PBE+D4 predicts that a 2D slab of Sb$_2$Se$_2$Te (space group R-3m) (N = 3 layers) has a cleaving energy of 0.42 J/m2.
SCAN predicts that the In$_3$PAs$_2$(100) surface (space group C2) (film thickness 12.6 Å) has a VBM depth below vacuum of 5.13 eV.
r2SCAN+D3(BJ)-ATM predicts that ThGaSi (space group I-4m2) has a heat of formation of -0.67 eV/atom.
HSE06@PBE gives the alpha-germanium telluride(11-20) surface (film thickness 6.2 Å) an electron affinity χ of 4.15 eV. Measurements on GeTe (R3m) find an electron affinity of 4.2 eV (2e+20 carriers per cm³, from Al-Al2O3-GeTe junction, tunnelling).
DFT-PBEsol predicts that a neutral B interstitial in CaF2-type cobalt disilicide (48 atoms per supercell) has a density of states N(E) averaged over approximately E$_F$ ± 0.4 eV of 0.278 states/eV per atom.
LDA+U predicts that Pb at the Bi position in BiFe$_2$AlO$_6$ (space group R3) (site fraction 1/4) has a net magnetic moment of the simulation cell (spin only) of 1 μB and a largest atomic spin magnetic moment of 4.101 μB.
WC predicts that the TiTaGe$_2$Si$_2$(100) surface (space group C2) (film thickness 8.5 Å) has a vacuum work function of 4.24 eV.
MACE-MPA-0 (machine-learned potential) gives ScSbSTe$_2$ (space group R3m) (remark: doubtful: it includes the strain energy of another functional's geometry) a heat of formation of -0.76 eV/atom.
DFT-PBE predicts that Ga at the Si position (site 4 of 4) in SiO$_2$ (silica) (space group P1) (site fraction 1/8) has a net magnetic moment of the simulation cell (spin only) of 1 μB and a largest atomic spin magnetic moment of 0.183 μB.
DFT-PBEsol gives a neutral vacant Au site in AuBiTe$_4$ (space group P2/m) (24 atoms per supercell) a density of states N(E) averaged over approximately E$_F$ ± 0.4 eV of 0.371 states/eV per atom.
rVV10 predicts that Bi at the Sb position (site 3 of 4) in ordered GeSb$_2$Se$_{0.5}$Te$_{3.5}$ (space group P1) (site fraction 1/8) has a substitution energy E$_{sub}$ of -0.22 eV.
DFT-PBEsol gives Pb3HgSeTe3 (space group Amm2) an atomic volume of 31.8 Å³/atom.
DFT-PBEsol predicts that the (11-20) surface of PbSiC2 (space group R3m) (6.8 Å film) has an electron affinity χ of 3.74 eV.
DFT-PBEsol predicts that L1₁-ordered PtCu (remark: doubtful) has a density of states N(E) averaged over approximately E$_F$ ± 0.4 eV of 0.497 states/eV per atom.
HSE06@PBE predicts that layered α-lithium aluminate has a theoretical min. direct gap of 8.165 eV.
GFN1-xTB (tight binding) predicts that Nb at the W position in ordered W$_{0.5}$Mo$_{0.5}$S$_{1.5}$Se$_{0.5}$ (space group P3m1) (site fraction 1/4) has a theoretical largest E$_g$ near the Fermi energy of 1.052 eV and a theoretical E$_{LUMO}$ − E$_{HOMO}$ of 0.000 eV.